Computed values

rhombohedral Ni3Cu3Sn2 [R-3m] | LDA | N(E) within ~0.2 eV of E_F 0.435 states/eV per atom
orthorhombic Ti2NbN3 [Immm] | AM05 | N(E) within ~0.2 eV of E_F 0.400 states/eV per atom
rhombohedral Pb2Si3C3Sn2 [R3m] | r2SCAN | N(E) within ~0.2 eV of E_F 0.302 states/eV per atom
tetragonal AgLu2Ge2 [P4/mbm] | PBEsol | N(E) within ~0.2 eV of E_F 0.439 states/eV per atom | G_H 55.16 GPa | VRH-averaged elastic modulus E 137.6 GPa | elastic stiffness coefficient c11 141.2 GPa | elastic stiffness coefficient c12 62.59 GPa | elastic stiffness coefficient c13 64.43 GPa
hexagonal CdIn2GeO6 [P-6m2], at 10 gigapascals | PBEsol | N(E) within ~0.2 eV of E_F 0.086 states/eV per atom
CoRuNi2Ge4 [Pm], +1.2% uniaxial strain along [010] | PBEsol | N(E) within ~0.2 eV of E_F 0.387 states/eV per atom | elastic strain energy 0.432 meV atom⁻¹ | tension-positive uniaxial stress 0.971 GPa
tetragonal AgCuMn2As2 [P-4m2] | PBE | N(E) within ~0.2 eV of E_F 0.559 states/eV per atom | spin polarization P close to the Fermi level -21.25 % | largest local magnetic moment (spin contribution) 3.145 μB
tetragonal WMo2 [I4/mmm] | PW91 | N(E) within ~0.2 eV of E_F 0.586 states/eV per atom
cubic V6GaSn [Pm-3], spin polarisation off | PBE | N(E) within ~0.2 eV of E_F 1.772 states/eV per atom
CaFeCoAs2 [I-4m2] | PBEsol | N(E) within ~0.2 eV of E_F 0.558 states/eV per atom
orthorhombic NbWCN [Pmma], -4.5% (001) biaxial strain | r2SCAN | N(E) within ~0.2 eV of E_F 0.196 states/eV per atom | elastic strain energy 107.3 meV atom⁻¹ | ⟨σ_∥⟩ (tension positive) -38.19 GPa
hexagonal VReSe4 [P-6m2] | r2SCAN | N(E) within ~0.2 eV of E_F 0.547 states/eV per atom | spin polarization P close to the Fermi level 6.64 % | largest local magnetic moment (spin contribution) 0.854 μB